Crystal; Space group; System; Theory; Remark; Result
Ni₂AgAl₃; P4/mmm, No. 123; neutral interstitial N (Nᵢ), 24-atom cell, from the pure elements; r²SCAN; doubtful; formation energy 1.11 eV
WMoS3Se; Pm; sheet, 2 layers; LDA; doubtful; ionization potential 5.85 eV
HfTiS₄; P2₁, No. 4; (100) face, 11.6 Å film; BLYP; doubtful: it includes the strain energy of another functional's geometry; surface energy 0.25 J/m2
MgAg₂SiTe₂S₂; C2, No. 5; -; GGA-PBEsol; -; electron effective mass 0.15 m_e